HSE06 on r²SCAN geometries gives the shifted (110) antiphase boundary in cubic ZnTe (space group F-43m) (rigidly shifted along the boundary plane from the ideal structure, periodicity 30 Å) (remark: not checked against measurements) a calculated band gap of the perfect crystal of 2.238 eV.